We ran DFT (r2SCAN) on oxygen vacancy near the a-Hf₀.₅Zr₀.₅O₂/a-SiO₂ interface (5.6 Å into the amorphous Hf₀.₅Zr₀.₅O₂ from interface 1, site bonded to 3 Zr, E_F at the VBM of amorphous Hf₀.₅Zr₀.₅O₂, vs. O₂ molecules) (remark: one site in one model; not checked against measurements) and found that its defect formation energy in charge state +1 is 2.54 eV, its defect formation energy in charge state 0 is 6.16 eV and its defect formation energy in charge state -2 is 13.90 eV.
We ran RPBE//rev-vdW-DF2 on ring-C6 adsorbed on Si-terminated tetragonal MoSi2(112) (ring-C6: a ring of bare carbon atoms) (remark: the same calculation in rev-vdW-DF2 missed its lab check; a pose that displaces a surface atom is lower) and found that its formation energy relative to CH₄(g) and H₂(g) is 13.84 eV.